DFT results

1. (010)-oriented Sc3InAlN5 surface [Imm2], 6.8 Å thin film: GGA-PBE electron affinity 2.78 eV
2. GeYSbTe4, 2D slab: r²SCAN (remark: doubtful) electron affinity 3.54 eV
3. (11-20)-oriented MgZnSSe surface [P3m1], 10.1 Å thin film: revPBE+D3(BJ) electron affinity 3.40 eV
4. Re3Se4Cl [P-1], sheet, 2 layers: LDA electron affinity 5.32 eV
5. cuprite (Cu2O), (111) surface plane, 9.8 Å thin film: GGA-PBEsol electron affinity 4.28 eV; vs experiment: Cu2O (cuprite, Pn-3m): electron affinity 3.1 eV (300 K, approximate)
6. (100)-oriented In3Ga2PAs4 surface [Imm2], 6.3 Å thin film: LDA electron affinity 4.70 eV
7. ordered GaTe0.5Se0.5 [R3m], 2D slab, 3-layer: PBE+D3 (remark: doubtful) electron affinity 4.84 eV
8. AgNO2 [Imm2], 2D slab, 3-layer: r2SCAN+D4 electron affinity 5.41 eV
9. (11-20)-oriented ordered Rb0.5K0.5H surface [R-3m], 6.2 Å thin film: HSE06+D3(BJ) electron affinity 0.87 eV
10. (100)-oriented ordered Sc0.75In0.25N surface [I4/mmm], 11.3 Å thin film: HSE03 electron affinity 2.30 eV
11. (110)-oriented B1 NaCl surface, 11.9 Å thin film: HSE06 electron affinity 1.59 eV; vs experiment: NaCl (Fm-3m): electron affinity 0.5 eV
12. HfNBr [Pmmn], sheet, 3 layers: optB88-vdW electron affinity 4.16 eV
13. ordered InSe0.5S0.5 [P3m1], 2D slab, 1L: vdW-DF-C09 (remark: doubtful) electron affinity 4.42 eV
14. α-quartz BeF2 [P3121], (0001) surface, 5.2 Å film: LDA electron affinity 2.72 eV
15. (100)-oriented ordered InP0.2As0.8 surface [I-4m2], 4.3 Å thin film: r²SCAN electron affinity 3.61 eV
16. (010)-oriented Li2GaAlO4 surface [C2/m], 5.7 Å thin film: PBE+D3(BJ) electron affinity 3.04 eV
17. (11-20)-oriented 2H-CuGaO2 surface [P6_3/mmc], 4.5 Å thin film: PBE+D3(BJ) electron affinity 4.11 eV
18. (010)-oriented monoclinic ZrO2 surface [P2_1/c], 7.8 Å thin film: PBE0@PBE electron affinity 0.94 eV; vs experiment: ZrO2 (phase not stated): electron affinity 2.5 eV
19. MoO3-II, 2D slab, 1L: HSEsol electron affinity 6.48 eV; vs experiment: MoO3 (Pnma): electron affinity 6.4 eV
20. berndtite (SnS2) [P-3m1], 2D slab, 2-layer: RPBE+D3(BJ) electron affinity 5.41 eV; vs experiment: SnS2 (P-3m1): electron affinity 4.16 eV (single crystal, 300 K, slight surface contamination, possible band bending, XPS and IPES)
21. (110)-oriented zinc-blende AlSb surface, 13.1 Å thin film: r²SCAN electron affinity 4.22 eV; vs experiment: electron affinity 3.65 eV (single crystal, (110) face, photoelectric threshold minus gap)
22. (100)-oriented anti-Ruddlesden-Popper Ca4P2O surface, 4.5 Å thin film: r²SCAN electron affinity 1.78 eV
23. BiSbTe3 [R3m], 2D slab, 1L: SCAN electron affinity 4.31 eV
24. (11-20)-oriented TlAlPAs surface [P3m1], 8.2 Å thin film: GGA-PBE electron affinity 4.10 eV